Crystal; System; Functional; Remark; Result
a free-standing (111) film of 5 cation layers cut from polar orthorhombic (Pca21) HfO2; polar axis c, 1×2 cell, with 3 × (OH⁻ added on the positive face and H⁺ added on the negative face) per 90 Å² cell; r²SCAN+rVV10; not checked against measurements; relaxation of the metal-layer spacing d_3,4 compared with the bulk crystal (first layer on the positive side of the polarization) -0.2 %
Ca-doped InP (F-43m, 3.1×10²⁰ cm⁻³, 1.56% of In sites substituted); periodically arranged neutral impurities, cell dimensions from r2SCAN+rVV10 for the undoped crystal, no spin-orbit interaction; r2SCAN; not checked against measurements; penetration of the Fermi level into the valence band of the impurity-free host with as many holes in a uniform negative background 0.112 eV
vapor-phase conversion of InF3 to In(CH3N(CH3)NH)F2 by protonolysis with (CH3)2NNH2 (byproduct HF); -; collision-limit rate theory on ωB97M-V//ωB97X-D3(BJ); "this method missed its lab check on rates; no saddle was found, and the real rate may be far lower; the pair may be trapped as a complex"; "log10 of an upper bound on the fraction of collisions that lead to reaction at 100 °C in the high-pressure limit -2.9; log10 of an upper bound on the fraction of collisions that lead to reaction at 200 °C in the high-pressure limit -2.6; log10 of an upper bound on the fraction of collisions that lead to reaction at 300 °C in the high-pressure limit -2.3; log10 of an upper bound on the fraction of collisions that lead to reaction at 400 °C in the high-pressure limit -2.2"
reaction ScCp2Cl* → Sc(cyclo[CCHCHCHCH])CpCl* + H* on Al/Sc-terminated Al3Sc(111) precovered with 2.5 (Cp) per nm²; cell cross-section 2.03 nm^2; harmonic transition-state theory on r²SCAN+rVV10//rev-vdW-DF2; "the same calculation in rev-vdW-DF2 missed its lab check on clean surfaces' barriers; an adsorbed state may be short-lived; the surface itself rearranges; may be too fast, as any rise to the separated fragments isn't counted"; "log10(k_f/s⁻¹) at 200 °C 0.8; log10(k_f/s⁻¹) at 300 °C 2.7; log10(k_f/s⁻¹) at 400 °C 4.1"